* initially clean buckled-dimer Si(100)-p(2×2) with 10.2 Cl atoms added per nm², one impact of a neutral 25 eV Ar atom, incident along the normal, aimed at a point 0.1 Å from the highest atom, which is Cl, on a line that passes 0.10 Å from Cl 1.0 Å above the top and 1.68 Å from Si at the top, slab at 0 K, depths below the host's highest atom, negative above it: r2SCAN molecular dynamics (remark: one trajectory, not a mean) gain in potential energy (at 463 fs) 12.47 eV, gain in potential energy (at 505 fs) 11.82 eV
* bare Pt(111), one impact of a neutral 6.8 eV Xe atom, incident at 45° from the normal, on a line that passes 1.59 Å from Pt at the top and 1.69 Å from Pt at the top, slab at 0 K, depths below the host's highest atom, negative above it: r2SCAN molecular dynamics (remark: one trajectory, not a mean) gain in potential energy (at 113.7 fs) 2.43 eV, gain in potential energy (at 136.4 fs) 2.01 eV, gain in potential energy (at 193.3 fs) 1.72 eV, gain in potential energy (at 246.8 fs) 1.75 eV, gain in potential energy (at 299.8 fs) 1.48 eV, gain in potential energy (at 353.2 fs) 0.82 eV